Calculated properties

KSrIrH6 (F-43m) / r2SCAN meta-GGA / formation energy: -0.64 eV atom⁻¹
In2Sn (No. 12) / DFT (PBEsol) / formation energy: 0.00 eV atom⁻¹
FePb2 (No. 69) / PBEsol+DMFT / theoretical band-gap energy: 0.00 eV
tetragonal LiYO2 / MACE-MPA-0+D3(BJ) (machine-learned potential) (remark: doubtful: it relaxed to a cell whose proportions differ from the given one's by over 8%) / lowest zone-centre optic mode frequency (negative when imaginary): 52.29 1/cm
MgCdHg2Te4 (No. 6) / r2SCAN meta-GGA / formation energy: -0.49 eV atom⁻¹
TaTiGe (I4/mmm) / DFT-LDA (remark: doubtful: it includes the strain energy of another functional's geometry) / formation energy: -0.50 eV atom⁻¹
TiMo2TaSi4 (Pmm2), +1.5% uniaxial strain along [010] / r2SCAN meta-GGA / a-axis length: 3.091 Å / cell length b: 8.085 Å / lattice constant c: 4.768 Å / density: 7.428 g/cm3 / average distance from each atom to its closest neighbor: 2.605 Å / smallest first-neighbour distance of silicon: 2.572 Å
SrLa2S2H4 (No. 139) / PBEsol+D3(BJ)+SOC / θD^el: 404.3 K